Computed values

MoGaAl4 in #182
functional: DFT (r2SCAN)
EFG tensor eigenvalue Vzz for Mo: 4.18 ×10²¹ V/m²
ηQ(Mo): 0.00
Mo quadrupolar coupling constant CQ (absolute value): 2.22 MHz
highest zero-field quadrupole resonance frequency of the Mo nuclei: 0.667 MHz
EFG tensor eigenvalue Vzz for Ga: 3.27 ×10²¹ V/m²
ηQ(Ga): 0.00

Zr6PtSb2 in #189
functional: DFT (r2SCAN)
EFG tensor eigenvalue Vzz for Sb: 1.85 ×10²¹ V/m²
ηQ(Sb): 0.00
Sb quadrupolar coupling constant CQ (absolute value): 24.3 MHz
highest zero-field quadrupole resonance frequency of the Sb nuclei: 7.28 MHz

LiAgSiF6 in #163
functional: DFT (r2SCAN)
EFG tensor eigenvalue Vzz for Si: 0.157 ×10²¹ V/m²
ηQ(Si): 0.00
EFG tensor eigenvalue Vzz for F: 11.8 ×10²¹ V/m²
ηQ(F): 0.25

Sc10As3P3 in P-62m
functional: DFT (r2SCAN)
EFG tensor eigenvalue Vzz for As: 5.02 ×10²¹ V/m²
ηQ(As): 0.17
As quadrupolar coupling constant CQ (absolute value): 37.8 MHz
highest zero-field quadrupole resonance frequency of the As nuclei: 19.0 MHz
EFG tensor eigenvalue Vzz for P: 1.86 ×10²¹ V/m²
ηQ(P): 0.11

C6H6CuN2O4 in #15
functional: r2SCAN+rVV10
EFG tensor eigenvalue Vzz for Cu: -13.6 ×10²¹ V/m²
ηQ(Cu): 0.20
Cu quadrupolar coupling constant CQ (absolute value): 72.3 MHz
highest zero-field quadrupole resonance frequency of the Cu nuclei: 36.4 MHz
EFG tensor eigenvalue Vzz for N: -6.24 ×10²¹ V/m²
ηQ(N): 0.17

FeNiP in #129
functional: DFT (r2SCAN)
EFG tensor eigenvalue Vzz for Fe: -1.42 ×10²¹ V/m²
ηQ(Fe): 0.00
EFG tensor eigenvalue Vzz for Ni: -2.04 ×10²¹ V/m²
ηQ(Ni): 0.00
Ni quadrupolar coupling constant CQ (absolute value): 7.98 MHz
highest zero-field quadrupole resonance frequency of the Ni nuclei: 3.99 MHz

La2FeSnO6 in #148
functional: r2SCAN+U
EFG tensor eigenvalue Vzz for La: 15.1 ×10²¹ V/m²
ηQ(La): 0.00
La quadrupolar coupling constant CQ (absolute value): 75.4 MHz
highest zero-field quadrupole resonance frequency of the La nuclei: 16.2 MHz
EFG tensor eigenvalue Vzz for Fe: -18.1 ×10²¹ V/m²
ηQ(Fe): 0.07

Ag2CuHF6 in #31
functional: r2SCAN+U
EFG tensor eigenvalue Vzz for H: 1.99 ×10²¹ V/m²
ηQ(H): 0.06
H quadrupolar coupling constant CQ (absolute value): 0.137 MHz
highest zero-field quadrupole resonance frequency of the H nuclei: 0.105 MHz